formula; space group; case; method; remark; result
β-ZrF4 (-111) facet; -; reaction Zr(Me2amd)3* + F* → Zr vacancy + ZrF(Me2amd)3(g) (Me2amd = N,N'-dimethylacetamidinate) at a top Zr atom (originally bonded to 6 F), 1.80 nm^2 surface supercell; rev-vdW-DF2//r2SCAN+rVV10; not checked against measurements; desorption energy (E_des) of the etch product 2.42 eV
corundum (aluminum oxide); -; point defect La_Al, spin-polarized, total moment 1 μB at charge state +1 and 0 μB at charge state 0; DD-r2SCAN + one-dimensional multiphonon theory with HSE06 coupling; "the carrier changes its orbital on the way; from an extrapolated curve; near or past the s-wave limit, so it only shows fast capture; such values missed their lab check badly, and real capture can be far faster"; σp (direct multiphonon, 300 K, q = 0) 3.5e-14 cm²
the aqueous cleavage of the Si-H bond of Si(SiH3)2F-H (a cluster model of silicon) by NH2O⁻; -; 3 further explicit waters, etchant at 1 mol/L, an alternative to the lowest path found, associative path; DLPNO-CCSD(T)/CBS//B3LYP-D4 plus ωB97M-V/SMD solvation; "this method missed its lab check; rough, as a constrained structure stands in for a saddle"; maximum Gibbs energy rise from the reactants or any minimum to a later transition state at 25 °C 87.3 kJ/mol
single Zr adatom on a free-standing pristine GaSe monolayer; -; at the saddle point for penetration through the sheet; r2SCAN+rVV10; -; deformation energy, E_def, of the 2D sheet 4.08 eV
rhombohedral Bi3SbTe6; R-3m; point defect Mo_i, atomically ordered alloy; r2SCAN+rVV10 with HSE06 band edges; "a lower state may be missing; this method missed its lab check"; "highest stable defect charge state 3 e; lowest stable defect charge state 0.00 e"
bare Pt(111); -; "N atom (in C6H18HfN3; bonded to 2 C and Hf; one of 2 alike) of the adsorbed product of the step Hf(NMe2)4 → Hf(NMe2)3* + NMe2*, coverage 0.94 per nm²"; r2SCAN ΔSCF on r2SCAN+rVV10 geometries; "its lab check passed, but had no case like this; the program warned about the relaxation's electronic state; the product may have lower forms"; binding energy of the N 1s photoemission line (zero at the Fermi level, calibrated using one measured line) 397.51 eV
monoclinic HfO2; P21/c; Sr on Hf's site next to interstitial Li, charge -1; DFT (r2SCAN); such values missed their lab check; "defect-induced change in the 1s binding energy of one oxygen atom 3.3 Å from the center of the defect (initial-state model, relative to the perfect crystal) -0.87 eV; defect-induced change in the 1s binding energy of one oxygen atom 3.4 Å from the center of the defect (initial-state model, relative to the perfect crystal) -0.04 eV; defect-induced change in the 1s binding energy of one oxygen atom 3.6 Å from the center of the defect (initial-state model, relative to the perfect crystal) -0.63 eV; defect-induced change in the 1s binding energy of one oxygen atom 3.7 Å from the center of the defect (initial-state model, relative to the perfect crystal) 0.03 eV; defect-induced change in the 1s binding energy of one oxygen atom 4.3 Å from the center of the defect (initial-state model, relative to the perfect crystal) -0.78 eV; defect-induced change in the 1s binding energy of one oxygen atom 6.5 Å from the center of the defect (initial-state model, relative to the perfect crystal) -0.50 eV"
amorphous In-Ga-Zn oxide (In:Ga:Zn = 2:3:1); -; nearest metal to an H on metal at an O vacancy holding two H (charge 0); HSE06 ΔSCF on r2SCAN geometries; "not checked against measurements; a learned potential made the glass; some sites include a lasting rearrangement of the glass"; "Ga 2p BE shift vs. the defect-free film's Ga mean (average of 9 Ga sites) -0.22 eV; lowest Ga 2p chemical shift from the mean gallium binding energy in the defect-free film (9 sites where the atom is gallium) -0.60 eV; Ga 2p BE shift vs. the defect-free film's Ga mean (highest of 9 sites occupied by Ga) 0.10 eV; Ga 2p ΔBE spread (1σ over the 9 selected sites that are Ga) 0.22 eV; In 3d BE shift vs. the defect-free film's In mean (average of 5 In sites) 0.03 eV; lowest In 3d chemical shift from the mean indium binding energy in the defect-free film (5 sites where the atom is indium) -0.15 eV"